Compound & Space group & Method & m$_{h}$* along the lightest direction [m0] & Largest principal effective mass of holes [m0] & Separation ΔE between the top valence band and the next lower band at the hole band edge [eV] & Smallest splitting between the lowest and next conduction bands near the conduction band minimum [eV] & Minimum energy spacing between the highest and second-highest valence bands near the band edge [eV] \\
\hline
rhombohedral NaInO$_{2}$ & R$\bar{3}$m, rhombohedral & a calculation of effective masses (r²SCAN on HSE06's structure, without spin-orbit coupling) & 2.10 & 14.82 & 0.00 & 3.90 & 0.00 \\